CuAu-ordered Ga2PAs (space group P-4m2), neutral As vacancy, 32-atom host supercell / LDA / computed HOMO-LUMO energy gap ΔE_HL 0.000 eV